Simulation summary

formula; space group; case; method; remark; calculated band gap [eV]; observed
rhombohedral CaLaAsTe; #160; -; rev-vdW-DF2; -; 0.74; -
GaInNAs; Pmn21; -2% biaxial strain in the (001) plane; optB88-vdW; -; 0.00; -
monoclinic Rb₂TeBr₄I₂; #12; -; HSEsol; -; 2.20; -
tetragonal Zr₃C₂N; #139; -; HSE06 hybrid DFT; -; 0.00; -
orthorhombic La₃Zn₂Si; #65; on the lattice of La3Zn2Ga; HSE06 hybrid DFT; -; 0.00; -
InHgF3; Pm-3m; -; DD-r²SCANH; doubtful: the step to a band edge, which was taken from another method's bands, may not hold here; 4.36; -
hexagonal Zr₃ZnGa₃Ge₂; #189; -; HSE12; -; 0.00; -
orthorhombic In₅NP₄; #44; -; r²SCAN+rVV10; -; 0.00; -
tetragonal Lu₈Si₅C; #82; on the lattice of Sc8Si5C; HSE06 hybrid DFT; -; 0.00; -
trigonal GaAlSeS; #156; -1% biaxial strain in the (0001) plane; HSE06+D3(BJ); -; 2.13; -
monoclinic RbSnInBr₄Cl₂; #5; -0.8% biaxial strain in the (001) plane; HSE06 hybrid DFT; -; 3.07; -
B4 magnesium selenide; -; -; DFT-LDA; -; 2.56; MgSe (zincblende, F-43m): band gap = 4.0 eV
orthorhombic Cs₂HgClBr₃; #71; -1% biaxial strain in the (100) plane; GGA-PBEsol; -; 1.19; -
tetragonal WAg₂Cu; #139; -; HSEsol; -; 0.00; -
hcp nickel; -; -; vdW-DF-C09; -; 0.00; Ni (Fm-3m): band gap = 0 eV (a metal, no gap)
AgC2N3; Cmcm; -; r²SCAN+D3(BJ); -; 3.07; -
orthorhombic Na₂ZnSiS₂Se₂; #42; -; SCAN0; -; 3.03; -
rhombohedral B₅P₃AsSb; #160; +3.6% shear strain between [1-100] and [0001]; GGA-PBEsol; -; 0.00; -
orthorhombic Ru₃WO₈; #71; -; PBEsol+DMFT; -; 0.00; -
GeSi4C5; I-4; -; mBJ; -; 2.41; -
hexagonal Ti₂CuAg₃; #187; +1.5% biaxial strain in the (11-20) plane; HSE06 hybrid DFT; -; 0.00; -
cubic CsPN₂; #227; -; PBEsol0; -; 4.99; -
tetragonal silver gallium selenide; #115; +1.6% uniaxial strain along [110]; HSE12; -; 1.22; unstrained AgGaSe2 (chalcopyrite, I-42d): band gap = 1.83 eV (300 K)
monoclinic In₃AlSb₄; #6; -; revPBE0; -; 1.29; -
Ca3BAsO3; P63/mmc; -; RS-DDH; -; 3.51; -
Au3Si; Pmmm; -; r²SCAN-L; -; 0.00; -
tetragonal Cs₂PtH₄; #139; -; HSE06 hybrid DFT; -; 3.50; -
cubic Al₄As₃Bi; #215; on the lattice of Ga4As3Bi; QSGW; -; 1.15; -
monoclinic H₂HgF₄; #12; at 6 GPa; PBE0; -; 5.08; -
CsIrS2; P63/mmc; -; rSCAN; -; 1.48; -
tetragonal Zr₂TiVN₄; #139; on the lattice of Zr2TiNbN4; GGA-PBEsol; -; 0.00; -
orthorhombic Pt₄AuCuSn₂; #38; -; HSE06 hybrid DFT; -; 0.00; -